According to r2SCAN on HSE06 geometries, a Zn dopant on a Ga site complexed with a Zn dopant on a Ga site in beta-Ga2O3 [No. 12] (charge -1, spin 1/2, on the Ga site with 4 O at a mean 1.84 Å and the Ga site with 4 O at a mean 1.84 Å, about Cs symmetry, nucleus: Ga with 6 O at 1.95 to 2.02 Å, 3.46 Å from the atom with the most spin) (remark: the isotropic part lacks core polarization; in a test radical the isotropic part was over 25% off the all-electron value) has an isotropic ⁶⁹Ga hyperfine coupling a of -9.86 MHz and an axial ⁶⁹Ga hyperfine coupling b (A∥ = a + 2b) of 0.46 MHz.
At the DD-PBE0 on HSE06 geometries level, a Tc dopant on a Ga site in wurtzite GaN [No. 186] (charge +1, spin 1/2, about Cs symmetry, nucleus: Ga with 4 N at 1.93 to 1.97 Å, 3.26 Å from the atom with the most spin, mean of 2 alike) (remark: the isotropic part lacks core polarization) shows an isotropic ⁶⁹Ga hyperfine coupling a of 6.18 MHz and an axial ⁶⁹Ga hyperfine coupling b (A∥ = a + 2b) of 1.24 MHz.